Relaxed structures from a DFT study of these cases:
- the reaction Sn* + PEt3(g) → Sn(PEt3)* at a top Sn atom (originally bonded to 6 F) on SnF4(001)
- the reaction Sn(PEt3)* + 4 F* → Sn vacancy + SnF4(PEt3)(g) at a top Sn atom (originally bonded to 6 F) on SnF4(001)
- the reaction Sn* + 4 F* → Sn vacancy + SnF4(g) at a top Sn atom (originally bonded to 6 F) on SnF4(001)
- the reaction Sn* + 4 F* + PEt3(g) → Sn vacancy + SnF4(PEt3)(g) at a top Sn atom (originally bonded to 6 F) on SnF4(001)
- the etch reaction SnF4(s) + PEt3(g) → SnF4(PEt3)(g) of bulk SnF4 (I4/mmm)
- a top Sn atom (originally bonded to 6 F) carrying 1 PEt3 on SnF4(001)

They can include metastable forms and reference structures, such as a clean host or a free molecule. Learned potentials proposed many of the starting structures, and made any amorphous part.

A slab (C6F120H15PSn30), relaxed in r2SCAN+rVV10 with the first 40 atoms held:
172
Lattice="12.8433 0 0 0.0001 12.8432 0 0 0 30" pbc="T T F"
F 6.421 -0.001 6
F 2.568 1.284 6
F 11.558 2.568 6
F 7.705 3.852 6
F 3.853 5.136 6
F 0 6.421 6
F 8.99 7.705 6
F 5.137 8.99 6
F 1.284 10.274 6
F 10.274 11.558 6
Sn 6.421 -0.001 7.871
F 4.495 0.642 7.851
F 10.916 0.641 7.852
Sn 2.568 1.284 7.872
F 0.641 1.926 7.852
F 7.064 1.926 7.851
Sn 11.558 2.568 7.872
F 3.21 3.21 7.852
F 9.632 3.211 7.852
Sn 7.705 3.852 7.872
F 5.779 4.495 7.852
F 12.201 4.494 7.852
Sn 3.852 5.137 7.872
F 1.926 5.779 7.852
F 8.348 5.779 7.852
Sn -0.001 6.421 7.871
F 4.495 7.063 7.851
F 10.916 7.063 7.852
Sn 8.99 7.705 7.872
F 0.642 8.347 7.852
F 7.063 8.348 7.852
Sn 5.137 8.989 7.872
F 3.21 9.632 7.852
F 9.633 9.632 7.852
Sn 1.284 10.274 7.872
F 5.779 10.916 7.852
F 12.201 10.916 7.852
Sn 10.274 11.558 7.872
F 1.927 12.2 7.852
F 8.348 12.2 7.852
F 6.423 -0.001 9.761
F 2.573 1.281 9.762
F 8.989 1.271 9.804
F 5.14 2.562 9.81
F 11.559 2.564 9.761
F 7.707 3.848 9.762
F 1.281 3.853 9.815
F 3.852 5.135 9.761
F 10.283 5.151 9.808
F 0 6.422 9.761
F 6.42 6.414 9.802
F 2.567 7.705 9.816
F 8.991 7.711 9.761
F 5.136 8.994 9.762
F 11.556 8.993 9.826
F 1.279 10.275 9.762
F 7.707 10.286 9.821
F 3.861 11.559 9.815
F 10.272 11.558 9.761
F 12.837 12.839 9.816
F 4.531 0.63 11.729
F 10.912 0.615 11.719
Sn 8.994 1.286 11.693
F 0.644 1.926 11.699
F 7.057 1.902 11.712
Sn 5.14 2.568 11.699
F 3.213 3.209 11.692
F 9.648 3.213 11.66
Sn 1.286 3.85 11.705
F 5.784 4.495 11.695
F 12.205 4.493 11.715
Sn 10.276 5.137 11.698
F 1.922 5.778 11.707
F 8.353 5.792 11.702
Sn 6.422 6.423 11.693
F 4.491 7.059 11.699
F 10.916 7.062 11.713
Sn 2.567 7.704 11.706
F 0.642 8.346 11.707
F 7.058 8.346 11.677
Sn 11.558 8.989 11.716
F 3.196 9.634 11.706
F 9.638 9.654 11.726
Sn 7.705 10.275 11.71
F 5.785 10.942 11.726
F 12.168 10.926 11.734
Sn 3.851 11.557 11.705
F 1.925 12.193 11.687
F 8.348 12.203 11.73
Sn 0.002 12.842 11.706
F 2.593 1.278 13.627
F 9.029 1.388 13.572
F 5.134 2.582 13.586
F 1.312 3.851 13.595
F 7.715 3.868 13.613
F 10.276 5.115 13.588
F 6.413 6.437 13.582
F 2.555 7.692 13.597
F 5.079 9.001 13.631
F 11.568 8.973 13.602
F 7.662 10.191 13.593
F 3.822 11.564 13.592
F 0.034 12.834 13.592
F 11.619 2.517 13.676
F 3.863 5.136 13.653
F 12.835 6.41 13.688
F 9.003 7.735 13.676
F 1.221 10.267 13.687
F 10.031 11.621 13.87
F 6.685 12.765 13.893
Sn 2.672 1.236 15.513
Sn 7.753 3.858 15.5
Sn 3.875 5.14 15.539
F 8.353 5.8 15.538
Sn 5.071 9.037 15.518
F 4.572 0.617 15.623
F 0.76 1.97 15.633
Sn 11.616 2.481 15.564
F 3.295 3.185 15.595
F 9.674 3.17 15.551
F 12.227 4.437 15.59
F 5.836 4.593 15.601
F 1.935 5.763 15.602
Sn 12.819 6.383 15.575
F 10.869 6.958 15.646
F 4.465 7.083 15.591
Sn 8.973 7.753 15.564
F 0.568 8.336 15.641
F 7.017 8.384 15.553
F 3.103 9.584 15.604
Sn 1.149 10.292 15.574
F 1.916 12.194 15.595
F 11.241 0.512 15.676
F 6.85 2.073 15.656
F 9.909 9.528 15.691
F 12.085 10.927 15.659
F 5.499 10.991 15.659
Sn 10.043 11.621 15.76
Sn 6.72 12.764 15.778
F 8.765 0.45 15.942
F 7.996 11.096 16.037
F 2.674 1.238 17.415
F 11.541 2.552 17.445
F 7.84 3.904 17.394
F 3.89 5.083 17.423
F 8.856 7.703 17.441
F 5.112 8.973 17.412
F 0.015 6.36 17.452
F 1.262 10.319 17.454
F 10.24 11.576 17.638
H 4.865 2.111 17.709
H 4.989 11.002 18.022
H 8.967 1.344 18.13
P 6.186 0.217 18.231
H 6.466 2.571 18.278
H 3.941 12.376 18.366
C 5.616 1.916 18.475
C 4.872 11.88 18.657
H 8.14 11.835 18.818
C 8.695 1.072 19.149
C 7.694 12.76 19.193
H 8.305 1.961 19.643
H 9.61 0.767 19.654
C 5.025 2.158 19.864
H 4.755 3.211 19.938
H 4.119 1.573 20.019
C 4.853 11.439 20.122
H 7.362 12.566 20.217
H 3.968 10.822 20.276
H 5.724 10.828 20.361
H 5.736 1.934 20.661
H 4.81 12.276 20.818

A slab (C6F120H15PSn30), relaxed in r2SCAN+rVV10 with the first 40 atoms held:
172
Lattice="12.8433 0 0 0.0001 12.8432 0 0 0 30" pbc="T T F"
F 6.421 -0.001 6
F 2.568 1.284 6
F 11.558 2.568 6
F 7.705 3.852 6
F 3.853 5.136 6
F 0 6.421 6
F 8.99 7.705 6
F 5.137 8.99 6
F 1.284 10.274 6
F 10.274 11.558 6
Sn 6.421 -0.001 7.871
F 4.495 0.642 7.851
F 10.916 0.641 7.852
Sn 2.568 1.284 7.872
F 0.641 1.926 7.852
F 7.064 1.926 7.851
Sn 11.558 2.568 7.872
F 3.21 3.21 7.852
F 9.632 3.211 7.852
Sn 7.705 3.852 7.872
F 5.779 4.495 7.852
F 12.201 4.494 7.852
Sn 3.852 5.137 7.872
F 1.926 5.779 7.852
F 8.348 5.779 7.852
Sn -0.001 6.421 7.871
F 4.495 7.063 7.851
F 10.916 7.063 7.852
Sn 8.99 7.705 7.872
F 0.642 8.347 7.852
F 7.063 8.348 7.852
Sn 5.137 8.989 7.872
F 3.21 9.632 7.852
F 9.633 9.632 7.852
Sn 1.284 10.274 7.872
F 5.779 10.916 7.852
F 12.201 10.916 7.852
Sn 10.274 11.558 7.872
F 1.927 12.2 7.852
F 8.348 12.2 7.852
F 0.003 0.009 9.804
F 6.415 0.002 9.761
F 2.566 1.283 9.761
F 8.991 1.287 9.81
F 5.131 2.565 9.816
F 11.56 2.568 9.761
F 1.28 3.843 9.817
F 7.709 3.851 9.762
F 3.853 5.132 9.761
F 10.28 5.133 9.819
F 0 6.416 9.761
F 6.416 6.42 9.812
F 2.572 7.714 9.815
F 8.99 7.706 9.761
F 5.137 8.991 9.761
F 11.555 8.975 9.809
F 1.284 10.276 9.762
F 7.708 10.275 9.813
F 3.849 11.562 9.82
F 10.273 11.563 9.762
F 4.463 0.649 11.735
F 10.92 0.668 11.71
Sn 8.988 1.285 11.699
F 0.634 1.926 11.721
F 7.06 1.922 11.693
Sn 5.136 2.567 11.705
F 3.204 3.184 11.72
F 9.671 3.199 11.724
Sn 1.284 3.851 11.707
F 5.78 4.495 11.706
F 12.194 4.478 11.728
Sn 10.275 5.138 11.709
F 1.933 5.78 11.679
F 8.353 5.793 11.685
Sn 6.423 6.42 11.702
F 4.497 7.057 11.712
F 10.929 7.061 11.713
Sn 2.568 7.701 11.706
F 0.64 8.338 11.717
F 7.06 8.349 11.702
Sn 11.559 8.989 11.7
F 3.204 9.629 11.708
F 9.629 9.633 11.707
Sn 7.703 10.275 11.703
F 5.779 10.92 11.698
F 12.196 10.91 11.663
Sn 3.849 11.555 11.71
F 1.931 12.219 11.72
F 8.332 12.205 11.704
Sn 12.84 12.84 11.693
F 8.953 1.294 13.586
F 5.167 2.555 13.593
F 1.325 3.938 13.586
F 7.77 3.905 13.601
F 10.261 5.156 13.596
F 6.442 6.435 13.593
F 2.584 7.681 13.595
F 11.549 9.011 13.589
F 7.685 10.272 13.594
F 3.862 11.534 13.597
F 10.234 11.614 13.633
F 12.798 12.743 13.573
F 3.891 5.083 13.684
F 0.009 6.396 13.71
F 8.998 7.712 13.66
F 5.132 8.992 13.659
F 1.283 10.263 13.669
F 6.359 12.821 13.699
F 2.307 1.357 13.841
F 11.802 2.493 13.873
F 7.08 1.99 15.534
Sn 7.858 3.867 15.487
Sn 9.026 7.756 15.546
Sn 5.105 8.941 15.544
F 9.619 9.69 15.54
Sn 10.242 11.64 15.521
Sn 6.276 0.054 15.577
F 4.326 0.639 15.646
F 9.741 3.198 15.594
F 5.906 4.531 15.582
Sn 3.913 5.032 15.571
F 1.978 5.72 15.626
F 8.425 5.813 15.627
Sn 0.028 6.38 15.598
F 4.519 7.001 15.59
F 10.961 7.167 15.643
F 0.645 8.336 15.578
F 7.063 8.369 15.587
F 3.17 9.529 15.619
Sn 1.258 10.286 15.557
F 12.166 10.951 15.559
F 2.151 12.089 15.649
F 8.256 12.127 15.645
F 10.585 0.759 15.685
Sn 2.242 1.344 15.731
F 3.489 3.069 15.688
F 11.932 4.601 15.705
F 5.689 10.905 15.704
Sn 11.809 2.501 15.764
F 0.226 0.822 15.945
F 0.998 3.014 15.969
F 7.788 3.818 17.388
F 8.96 7.82 17.426
F 5.109 8.935 17.433
F 1.207 10.258 17.438
F 10.266 11.503 17.413
F 3.965 5.071 17.455
F 0.095 6.444 17.474
F 2.533 1.233 17.598
F 11.486 2.544 17.619
H 8.52 1.64 17.718
H 4.651 1.878 17.749
H 7.429 10.449 17.754
P 6.517 0.416 18.068
H 8.853 12.819 18.189
C 8.238 0.849 18.413
H 6.068 2.698 18.393
C 5.436 1.812 18.501
H 5.135 11.367 18.529
C 7.181 10.656 18.796
C 6.09 11.72 18.927
H 6.828 9.723 19.23
H 8.099 10.953 19.302
H 4.102 0.884 19.944
C 8.439 1.322 19.854
C 4.799 1.718 19.887
H 9.498 1.542 19.992
H 5.919 11.987 19.975
H 7.881 2.235 20.059
H 4.231 2.632 20.059
H 8.155 0.559 20.581
H 5.539 1.622 20.681

A slab (C6F120H15PSn30), relaxed in r2SCAN+rVV10 with the first 40 atoms held:
172
Lattice="12.8433 0 0 0.0001 12.8432 0 0 0 30" pbc="T T F"
F 6.421 -0.001 6
F 2.568 1.284 6
F 11.558 2.568 6
F 7.705 3.852 6
F 3.853 5.136 6
F 0 6.421 6
F 8.99 7.705 6
F 5.137 8.99 6
F 1.284 10.274 6
F 10.274 11.558 6
Sn 6.421 -0.001 7.871
F 4.495 0.642 7.851
F 10.916 0.641 7.852
Sn 2.568 1.284 7.872
F 0.641 1.926 7.852
F 7.064 1.926 7.851
Sn 11.558 2.568 7.872
F 3.21 3.21 7.852
F 9.632 3.211 7.852
Sn 7.705 3.852 7.872
F 5.779 4.495 7.852
F 12.201 4.494 7.852
Sn 3.852 5.137 7.872
F 1.926 5.779 7.852
F 8.348 5.779 7.852
Sn -0.001 6.421 7.871
F 4.495 7.063 7.851
F 10.916 7.063 7.852
Sn 8.99 7.705 7.872
F 0.642 8.347 7.852
F 7.063 8.348 7.852
Sn 5.137 8.989 7.872
F 3.21 9.632 7.852
F 9.633 9.632 7.852
Sn 1.284 10.274 7.872
F 5.779 10.916 7.852
F 12.201 10.916 7.852
Sn 10.274 11.558 7.872
F 1.927 12.2 7.852
F 8.348 12.2 7.852
F 6.421 0.003 9.76
F 2.573 1.285 9.761
F 8.978 1.287 9.799
F 5.147 2.569 9.824
F 11.553 2.569 9.761
F 7.705 3.85 9.761
F 1.276 3.857 9.816
F 3.855 5.138 9.761
F 10.271 5.136 9.815
F 6.421 6.414 9.81
F 12.842 6.421 9.761
F 2.567 7.704 9.813
F 8.987 7.7 9.761
F 5.138 8.995 9.762
F 11.558 8.991 9.815
F 1.286 10.273 9.761
F 7.703 10.281 9.81
F 3.858 11.565 9.823
F 10.27 11.558 9.762
F 0.015 12.84 9.807
Sn 0 0 11.698
F 4.514 0.64 11.73
F 10.923 0.637 11.662
Sn 8.992 1.283 11.687
F 0.64 1.927 11.71
F 7.061 1.916 11.728
Sn 5.137 2.573 11.714
F 3.207 3.217 11.683
F 9.612 3.216 11.713
Sn 1.285 3.854 11.706
F 5.803 4.493 11.724
F 12.201 4.49 11.707
Sn 10.275 5.137 11.705
F 8.337 5.749 11.726
F 1.924 5.784 11.714
Sn 6.421 6.425 11.7
F 4.493 7.069 11.701
F 10.916 7.064 11.7
Sn 2.568 7.709 11.703
F 0.64 8.345 11.706
F 7.066 8.349 11.68
Sn 11.557 8.99 11.706
F 3.206 9.638 11.698
F 9.629 9.62 11.7
Sn 7.705 10.274 11.7
F 12.205 10.913 11.699
F 5.792 10.959 11.727
Sn 3.853 11.563 11.713
F 1.928 12.209 11.71
F 8.324 12.205 11.713
F 9.084 1.231 13.566
F 5.053 2.61 13.596
F 1.297 3.85 13.596
F 10.286 5.148 13.591
F 6.426 6.464 13.586
F 2.56 7.735 13.592
F 5.142 9.048 13.623
F 11.566 8.974 13.596
F 7.698 10.251 13.587
F 10.271 11.49 13.631
F 3.841 11.558 13.601
F 12.822 12.837 13.588
F 2.567 1.282 13.672
F 11.545 2.576 13.677
F 3.874 5.17 13.658
F 12.841 6.402 13.684
F 8.99 7.665 13.675
F 1.263 10.3 13.664
F 7.631 3.614 13.828
F 6.46 0.256 13.911
F 10.876 0.593 15.549
Sn 3.922 5.19 15.546
Sn 5.159 9.094 15.511
Sn 10.218 11.495 15.518
Sn 2.566 1.32 15.559
F 0.616 1.923 15.588
Sn 11.503 2.551 15.564
F 3.239 3.246 15.58
F 5.891 4.796 15.633
F 8.311 5.676 15.613
F 1.965 5.803 15.585
Sn 0.019 6.395 15.57
F 10.907 6.981 15.63
F 4.445 7.168 15.557
Sn 8.954 7.578 15.56
F 0.635 8.352 15.587
F 7.059 8.364 15.592
F 9.679 9.525 15.62
F 3.211 9.709 15.584
Sn 1.262 10.291 15.55
F 12.164 10.893 15.62
F 8.266 11.913 15.627
F 1.826 12.248 15.638
F 4.366 0.42 15.73
F 9.737 3.512 15.659
Sn 7.633 3.63 15.718
F 12.306 4.44 15.659
F 5.779 10.993 15.694
Sn 6.505 0.294 15.795
F 8.183 1.599 15.918
F 5.976 2.335 16.043
F 2.53 1.399 17.449
F 11.498 2.427 17.444
F 3.868 5.167 17.427
F 0.033 6.444 17.448
F 8.923 7.67 17.443
F 5.107 8.987 17.405
F 1.296 10.278 17.433
F 10.22 11.567 17.416
F 7.721 3.86 17.594
H 3.905 11.668 17.599
H 8.127 10.895 18.007
H 6.456 10.338 18.162
H 7.882 1.907 18.326
P 6.632 12.705 18.284
H 4.607 1.068 18.635
C 7.203 11.016 18.576
C 4.007 11.818 18.673
H 8.808 0.526 18.879
C 4.982 0.105 18.995
C 7.841 1.032 18.972
H 4.319 10.872 19.113
H 3.021 12.074 19.057
H 5.132 0.202 20.074
C 7.448 10.728 20.058
H 7.736 9.681 20.159
C 7.553 1.48 20.405
H 6.656 2.098 20.446
H 8.259 11.336 20.46
H 8.388 2.091 20.746
H 6.554 10.887 20.663
H 7.435 0.649 21.102

A slab (C6F120H15PSn30), relaxed in r2SCAN+rVV10 with the first 40 atoms held:
172
Lattice="12.8433 0 0 0.0001 12.8432 0 0 0 30" pbc="T T F"
F 6.421 -0.001 6
F 2.568 1.284 6
F 11.558 2.568 6
F 7.705 3.852 6
F 3.853 5.136 6
F 0 6.421 6
F 8.99 7.705 6
F 5.137 8.99 6
F 1.284 10.274 6
F 10.274 11.558 6
Sn 6.421 -0.001 7.871
F 4.495 0.642 7.851
F 10.916 0.641 7.852
Sn 2.568 1.284 7.872
F 0.641 1.926 7.852
F 7.064 1.926 7.851
Sn 11.558 2.568 7.872
F 3.21 3.21 7.852
F 9.632 3.211 7.852
Sn 7.705 3.852 7.872
F 5.779 4.495 7.852
F 12.201 4.494 7.852
Sn 3.852 5.137 7.872
F 1.926 5.779 7.852
F 8.348 5.779 7.852
Sn -0.001 6.421 7.871
F 4.495 7.063 7.851
F 10.916 7.063 7.852
Sn 8.99 7.705 7.872
F 0.642 8.347 7.852
F 7.063 8.348 7.852
Sn 5.137 8.989 7.872
F 3.21 9.632 7.852
F 9.633 9.632 7.852
Sn 1.284 10.274 7.872
F 5.779 10.916 7.852
F 12.201 10.916 7.852
Sn 10.274 11.558 7.872
F 1.927 12.2 7.852
F 8.348 12.2 7.852
F 6.419 -0.001 9.761
F 2.566 1.278 9.762
F 8.993 1.283 9.814
F 5.134 2.568 9.804
F 11.559 2.574 9.761
F 1.281 3.861 9.824
F 7.706 3.852 9.762
F 3.848 5.134 9.761
F 10.281 5.141 9.818
F 6.434 6.418 9.801
F 12.842 6.422 9.761
F 2.554 7.704 9.815
F 8.996 7.708 9.761
F 5.133 8.99 9.762
F 11.574 8.989 9.819
F 1.284 10.272 9.761
F 7.697 10.278 9.808
F 3.849 11.557 9.805
F 10.279 11.56 9.761
F 0 12.837 9.819
Sn 0.001 0.003 11.709
F 4.495 0.639 11.696
F 10.918 0.651 11.712
Sn 8.992 1.287 11.705
F 0.626 1.932 11.685
F 7.061 1.922 11.696
Sn 5.136 2.566 11.694
F 3.21 3.204 11.705
F 9.642 3.211 11.697
Sn 1.283 3.851 11.715
F 5.768 4.493 11.699
F 12.211 4.533 11.741
Sn 10.274 5.141 11.707
F 1.9 5.783 11.73
F 8.351 5.797 11.698
Sn 6.421 6.421 11.691
F 4.498 7.046 11.661
F 10.943 7.058 11.727
Sn 2.57 7.702 11.705
F 0.643 8.344 11.734
F 7.066 8.347 11.708
Sn 11.561 8.993 11.709
F 3.192 9.636 11.712
F 9.633 9.647 11.673
Sn 7.71 10.275 11.698
F 5.782 10.912 11.703
F 12.223 10.916 11.728
Sn 3.853 11.554 11.694
F 1.914 12.158 11.725
F 8.353 12.204 11.708
F 0.004 0.032 13.598
F 2.505 1.242 13.604
F 8.976 1.312 13.595
F 5.147 2.538 13.585
F 1.277 3.819 13.602
F 7.698 3.881 13.595
F 10.246 5.135 13.594
F 6.398 6.407 13.582
F 2.685 7.664 13.583
F 5.131 8.956 13.641
F 11.465 9.04 13.588
F 7.724 10.286 13.588
F 3.879 11.562 13.58
F 11.569 2.623 13.687
F 3.798 5.082 13.684
F 9.015 7.731 13.667
F 10.303 11.632 13.684
F 6.461 12.831 13.675
F 0.093 6.677 13.899
F 1.214 10.006 13.869
F 4.429 0.556 15.531
Sn 2.471 1.124 15.489
Sn 7.69 3.926 15.481
F 5.736 4.449 15.544
F 7.066 8.333 15.537
Sn 5.113 8.917 15.528
F 10.863 0.777 15.636
F 0.614 1.922 15.64
F 7.092 1.973 15.591
Sn 11.581 2.736 15.572
F 3.231 3.05 15.592
F 9.616 3.302 15.58
F 12.223 4.629 15.634
Sn 3.759 5.037 15.571
F 8.252 5.856 15.587
F 4.455 6.984 15.626
Sn 9.041 7.76 15.556
F 9.677 9.704 15.582
F 5.905 10.832 15.624
Sn 10.384 11.635 15.57
F 1.907 12.055 15.574
Sn 6.433 12.829 15.555
F 1.821 5.471 15.732
F 10.811 6.826 15.687
F 3.349 9.871 15.664
F 12.332 11.219 15.695
F 8.4 12.231 15.675
Sn 0.079 6.699 15.79
Sn 1.222 9.983 15.76
F 1.753 7.964 15.964
F 12.4 8.737 15.98
F 2.567 1.143 17.389
F 7.692 3.91 17.377
F 3.925 4.951 17.448
F 8.935 7.847 17.433
F 5.195 8.914 17.421
F 11.51 2.663 17.453
F 10.274 11.587 17.459
H 8.856 1.162 17.618
F 12.829 6.439 17.646
F 1.392 10.298 17.609
H 4.632 11.129 17.699
H 4.646 2.046 17.769
P 6.073 0.174 18.05
H 6.308 2.547 18.104
C 5.516 1.858 18.401
H 8.037 11.745 18.527
C 4.759 11.843 18.511
H 3.846 12.444 18.547
C 8.66 0.984 18.676
C 7.648 12.701 18.888
H 9.609 0.703 19.128
H 8.326 1.923 19.115
H 5.886 10.447 19.743
C 5.008 11.088 19.815
C 5.146 2.035 19.875
H 7.411 12.572 19.948
H 4.831 3.067 20.024
H 4.148 10.445 20.001
H 4.316 1.391 20.165
H 5.992 1.842 20.536
H 5.122 11.76 20.666
